Within DFT (r2SCAN), SrMgPd2 (R-3m) is found to have a mean atomic volume of 23.2 Å³ per atom.
ZnPt5Ti4 (#123) was studied in DFT (r2SCAN), where its mean atomic volume equals 15.0 Å³ per atom.